formula & space group & theory & result \\
\hline
PaBi$_{2}$K$_{3}$O$_{9}$ & P$\bar{3}$m1 & r²SCAN & conduction-band density-of-states effective mass 0.30 m_e; effective conduction band density of states (300 K) 4.2e+18 cm^-3; energy difference between the first and second conduction bands 3.24 eV; hole mass 3.2 m_e; hole DOS effective mass 8.3 m_e; valence-band effective DOS at 300 K 6e+20 cm^-3 \\
TiFeRbS$_{3}$ & Cmcm & r²SCAN & n(Rb 4p) per atom summed over filled states 6.0; band center ε_4p − E$_{VBM}$ of occupied Rb states -11.97 eV; n(Fe 3d) per atom summed over filled states 6.5; band center ε_3d − E$_{VBM}$ of occupied Fe states -3.58 eV; n(Ti 3d) per atom summed over filled states 2.8; band center ε_3d − E$_{VBM}$ of occupied Ti states -2.78 eV \\
SrCaRh4 & F-43m & r²SCAN & electric field gradient V$_{zz}$ at Sr 0.00 ×10²¹ V/m²; electric field gradient V$_{zz}$ at Ca 0.00 ×10²¹ V/m²; electric field gradient V$_{zz}$ at Rh -0.80 ×10²¹ V/m²; η of the EFG at Rh 0.00 \\
Hf6NbBi2 & P-62m & r²SCAN & volume per atom 22.6 Å^3/atom \\